First-principles data

Q: What does r2SCAN give for triclinic AsCdMgP$_3$Si$_2$ [P1, No. 1]?
A: The magnetic moment per atom is 0.00 μB per atom.

Task: estimate the r2SCAN result for triclinic B$_6$Be$_{12}$Si [P1, No. 1].
Answer: magnetic moment per atom 0.00 μB per atom

Task: estimate the r2SCAN result for rhombohedral Al$_7$Ni$_{12}$ [R$\bar{3}$, No. 148].
Answer: magnetic moment per atom 0.00 μB per atom

Q: What does r2SCAN give for orthorhombic KLiNaP$_7$ [Pbca, No. 61]?
A: The magnetic moment per atom is 0.00 μB per atom.

Task: estimate the HSE06 result for trigonal AlGeO$_3$ [P$\bar{3}$1m, No. 162].
Answer: magnetic moment per atom 0.00 μB per atom

Q: What does r2SCAN give for ε-titanium monoxide?
A: The magnetic moment per atom is 0.00 μB per atom.

Task: estimate the r2SCAN result for tetragonal Al$_4$AuCu [P4/mmm, No. 123].
Answer: magnetic moment per atom 0.00 μB per atom

Task: estimate the r2SCANh result for PtZn2Si [I41/amd].
Answer: magnetic moment per atom 0.00 μB per atom

Q: What does r2SCAN give for hexagonal B$_2$Be$_4$Co$_3$ [P$\bar{6}$2m, No. 189]?
A: The magnetic moment per atom is 0.00 μB per atom.

Q: What does r2SCAN give for orthorhombic BaFeN$_3$ [Amm2, No. 38]?
A: The magnetic moment per atom is 0.00 μB per atom.

Task: estimate the r2SCAN result for IrGaSi [Aea2].
Answer: magnetic moment per atom 0.00 μB per atom

Task: estimate the r2SCAN result for tetragonal CuF$_4$Li [I4/mcm, No. 140].
Answer: magnetic moment per atom 0.00 μB per atom

Q: What does r2SCAN give for BaAg8 [P4/mbm]?
A: The magnetic moment per atom is 0.00 μB per atom.

Task: estimate the r2SCAN result for skutterudite rhodium triantimonide.
Answer: magnetic moment per atom 0.00 μB per atom

Q: What does r2SCAN+rVV10 give for orthorhombic Cl$_4$Cs$_2$Ge [Cmcm, No. 63]?
A: The magnetic moment per atom is 0.00 μB per atom.

Task: estimate the r2SCAN+rVV10 result for Sn7Te3S10Cl8 [P1].
Answer: magnetic moment per atom 0.00 μB per atom